| Formula | Case | Functional | Remark | Vacuum potential energy step change from the unmodified surface, relative to the deep-slab potential [eV] |
|---|---|---|---|---|
| GaN(0001) with three F for every four top Ga atoms, after adsorption of 1.0 HF per nm² | 1.05 nm² surface cell | RPBE//r2SCAN+rVV10 | the polar slab has an unscreened field | -0.62 |
| diamond(100)-(2×1), with one H on each dimer atom, after adsorbing 2.0 HF per nm² | 1.01 nm² cell | r2SCAN+rVV10 | a rebuilt layer, which a real surface needn't reach; this method missed its lab check on level shifts | 0.75 |
| 4H polytype SiC(11-20), adsorbed I coverage 1.9 nm⁻² on the initially clean surface | 1.07 nm² surface cell | r2SCAN+rVV10 | this method missed its lab check on level shifts | -0.15 |
| originally adsorbate-free Si(100) with buckled dimer rows in p(2×2) order, with 6.8 HCl nm⁻² added by adsorption | 1.18 nm² surface cell | HSE06//r2SCAN+rVV10 | a rebuilt layer, which a real surface needn't reach; r2SCAN+rVV10 missed its lab check on level shifts | 0.41 |
| initially bare rutile TiO2(110), after replacing 5.2 O per nm² by S | 1.15 nm² surface cell | RPBE//r2SCAN+rVV10 | sensitive to the slab's thickness | 0.52 |
| tetragonal SrTiO3(001) with a SrO top layer, originally bare, after O-to-F substitution of 0.8 O per nm² at 2 F per replaced O | 1.21 nm² surface cell | r2SCAN+rVV10 | - | 0.63 |
| initially bare α-MoO3(010), after adsorbing 3.1 HCl per nm² | 1.29 nm² cell | HSE06//r2SCAN+rVV10 | a rebuilt layer, which a real surface needn't reach; the slab may be too thin | -1.10 |
| initially bare m-WO3(001) after substitution of 0.9 O/nm² by 2 Cl per O removed | 1.08 nm² surface cell | r2SCAN+rVV10 | - | 0.30 |
| initially bare hexagonal La2O3(0001) after adsorption of 5.8 HF per nm² | 1.20 nm² surface cell | RPBE//r2SCAN+rVV10 | a rebuilt layer, which a real surface needn't reach | -1.36 |
| initially bare β-Si3N4(10-10), after replacing 0.8 N per nm² by 3 Br each | 1.32 nm² cell | HSE06//r2SCAN+rVV10 | a rebuilt layer, which a real surface needn't reach | -0.12 |
| initially bare α-quartz SiO2(0001), closed by siloxane bridges, after replacing 7.0 O per nm² by S | 1.44 nm² surface cell | rev-vdW-DF2//r2SCAN+rVV10 | - | -0.04 |
| Ge(110) terminated with 1 ML H (one per top Ge atom) and carrying an extra 4.4 H/nm² | 1.36 nm² surface cell | RPBE//r2SCAN+rVV10 | a rebuilt layer, which a real surface needn't reach; r2SCAN+rVV10 missed its lab check on level shifts | 0.03 |
| monolayer MoS2, after adsorbing 1.4 H per nm² | 1.40 nm² cell | HSE06//r2SCAN+rVV10 | - | -0.26 |
| H/GaAs(110) with 4.4 H atoms nm⁻² adsorbed on the originally clean surface | 1.35 nm² surface cell | HSE06//r2SCAN+rVV10 | r2SCAN+rVV10 missed its lab check on level shifts | -0.13 |